Calculated properties

With r²SCAN+rVV10, we obtain for a Sb₂Te(0001) (P3̄m1)/ZrO₂(101) (P4₂/nmc) stack (remark: this method failed a lab check: work of separation) a work of interfacial separation of 0.356 J m-2.
With r²SCAN+rVV10, we obtain for Al-terminated 211 MAX-type Ti₂AlN(0001) covered by Ag(001) a work of separation (WoS) of 2.35 J m-2, a metal–substrate work of adhesion Wa (not exceeding 2σ_metal) of 2.35 J m-2, a contact angle (CA) of 35.4 ° and an interfacial spacing d of 2.09 angstrom.
With r²SCAN+rVV10 with HSE06 band edges, we obtain for the CsCl(110) (Pm3̄m)/BaS₃(100) (P4̄2₁m) interface, fit 2 a valence band offset ΔEv (positive if lower in the substrate) of -2.15 eV and a conduction band offset ΔEc (positive if lower in the substrate) of 1.98 eV.
With r²SCAN, we obtain for L12 LiAl₃ a calculated energy gap of 0.00 eV.